tetragonal BeHg₄S₅ (space group I-4) was studied in r²SCAN (remark: without LO-TO splitting), where its ω_max(Γ) equals 482 cm^-1.